With r²SCAN with HSE06 band edges, we obtain for Te on Sb's site in Sr2Sb2O2Se3 [C2/m] (in the growth that favours it most) (remark: further charges may be stable; By its imaginary polar vibration the perfect crystal would distort at 0 K, and these numbers are for the undistorted form) a formation energy with Fermi level in mid gap of 0.86 eV.
With r²SCAN+rVV10, we obtain for a (101)-oriented surface of Ca₁₀Bi₄O₃ [I4/mmm, no. 139] (half a layer of CaO termination above Ca, CaO and Ca) a tensile surface stress averaged over directions of 1.4 N/m.